Mo3ReS8 in Pmm2 | PBE+D3(BJ) | density of states within about 0.4 eV of the Fermi energy: 0.241 states/eV per atom
iron(II) iodide in P-3m1, neutral Fe vacancy defect, calculated in a cell of 24 atoms | rev-vdW-DF2 | density of states within about 0.4 eV of the Fermi energy: 1.087 states/eV per atom | DOS spin polarization near EF: -17.85 % | total magnetic moment per cell: 3.235 Bohr magnetons | highest spin moment of any atom: 3.412 Bohr magnetons
Cu2GaAlO4 in P-3m1, (11-20) surface, 4.4 Å film | PBEsol | avg. NN distance rNN: 1.817 angstrom | slab thickness d between the centres of the outermost atoms: 3.060 angstrom | closest atom–atom distance: 1.764 angstrom
titanium orthosilicate in Pmn2_1, As at the O position (next to 1 Si and 2 Ti), As doping level: 12.5% | SCAN | total magnetic moment per cell: 1.034 Bohr magnetons | highest spin moment of any atom: 0.299 Bohr magnetons
anticotunnite rubidium sulfide, neutral S vacancy defect, calculated in a cell of 24 atoms | PBEsol | calculated largest energy gap near the Fermi level: 1.436 eV | calculated ε(lowest unoccupied) − ε(highest occupied): 0.548 eV
Nb2Ti2C3N in I4/mmm | PBEsol | density: 6.631 g/cc | avg. NN distance rNN: 2.162 angstrom | lattice parameter along the a axis: 4.363 angstrom | c lattice constant: 8.726 angstrom | average distance between N and its 6 nearest neighbours: 2.199 angstrom | average distance between C and its 6 nearest neighbours: 2.176 angstrom
In3AlP4 in P3m1, (11-20) surface, 6.1 Å film | RPBE (remark: doubtful: it includes the strain energy of another functional's geometry) | surface formation energy: 0.5 J m-2
Al3PAs2 in P3m1, (11-20) facet, film 6.0 angstroms in thickness | PBE | calculated VBM–CBM gap: 0.4 eV